Calculated properties

LAK on r2SCAN geometries predicts that an O atom (bonded to 2 In and 1 Ga; 3.10 Å from the defect) at interstitial H (charge -1; as a hydroxyl; nearest metals Ga at 2.4 Å, In at 2.5 Å, Zn at 2.7 Å, In at 2.9 Å and In at 3.0 Å) in low-density non-crystalline InGaZnO4 (mass density 4.75 g/cm³) (remark: such values missed their lab check; a learned potential made the glass; metals trap two of the electrons, and in HSE06 such forms are almost never as stable as charge +1) has an oxygen-17 quadrupolar coupling C_Q of 3.22 MHz.